crystal, space group, case, method, result
Nb5TaC3N3, "P3m1, trigonal", -, r2SCAN meta-GGA, density of states within about 0.4 eV of the Fermi level 0.490 states/eV per atom
CaTiGe2O7, "C2, monoclinic", (001) in-plane biaxial strain of +1%, r2SCANh, calculated band gap 4.57 eV
Eu2SnSeTe2, "Imm2, orthorhombic", -, SCAN+rVV10, net moment 2.33 μB per atom
Sr2Cu2MgO2Se2, "I4/mmm, tetragonal", -, MACE-MPA-0 (machine-learned potential), volume 17.1 Å³ per atom